Calculated properties

Compound & Space group & System & Functional & Remark & Result \\
\hline
HfMoN2 & P-6m2 & -0.8% biaxial strain in the (10-10) plane & DFT-PBE & - & density of states N(E) averaged over approximately EF ± 0.2 eV 0.291 states/eV per atom; mean carrier speed at the Fermi energy 2.322 10⁵ m/s \\
LiTaO3 & Cmcm & - & DFT-PBE & without LO-TO splitting & top zone-centre optical mode 860 1/cm \\